Computed values

| Crystal | Space group | Case | Theory | Calculated band gap [eV] |
|---|---|---|---|---|
| CoPtNi2Si4 | Pm | - | BLYP | 0.0 |
| C22H14N2 | P21/c | at 1 GPa | HSE06+D3 | 2.8 |